one HCl molecule on free-standing monolayer 1H-MoS2 with a vacancy of one Mo and all its six S neighbours; r2SCAN+rVV10 (remark: r2SCAN+rVV10 missed its lab check on the few such cases measured; the empty opening is metastable; one such state, which may not be the lowest); ΔE for dissociative chemisorption from the free gas -3.48 eV